DFT results

When an In atom (with a share of the trapped electrons; neighbours O at 2.27, 2.27, 2.29 and 2.40 Å; nearest metal Zn at 2.68 Å; 1.6 Å from the defect) at an O vacancy (charge 0; the missing O was bonded to 1 In and 3 Zn; nearest metals Zn at 1.6 Å, In at 1.6 Å, Zn at 2.3 Å, Zn at 3.0 Å and Zn at 3.1 Å) in underdense amorphous InGaZnO4 of density 4.75 g/cm³ is calculated with DFT (r2SCAN) (remark: a learned potential made the glass; includes a lasting rearrangement of the glass), the gain of s electrons in the atom's sphere (relative to the same atom without the defect) is 0.20.